breaking of the Si-O bond in a cluster model of SiO$_{2}$, Si(OH)$_{3}$-OSi(OH)$_{3}$, on reaction with H$_{3}$PO$_{4}$ in the aqueous phase, microsolvated by 3 extra waters, 1 mol/L etchant, associative route by ωB97M-V/SMD//B3LYP-D4 (remark: this method missed its lab check; in ωB97M-V/SMD it lies below a neighboring minimum, so is no barrier from that side) -> ΔG of TS1 for Si-O bond formation at 25 °C with respect to the separate reactants 54.5 kJ/mol, Gibbs free energy of the second transition state (H transfer) relative to the separated reactants at 25 °C 69.8 kJ/mol, G(TS3, Si-O breaking) − ΣG(isolated reactants) at 25 °C 71.6 kJ/mol
the reaction Ru(cod)(CO)3(g) + 2 HCHO(g) → Ru(s) + 4 C2H2(g) + 5 CO(g) + 4 H2(g), cod: 1,5-cyclooctadiene by ωB97M-V with measured sublimation enthalpies (remark: this method missed its lab check) -> reaction enthalpy ΔH at T = 298 K 9.89 eV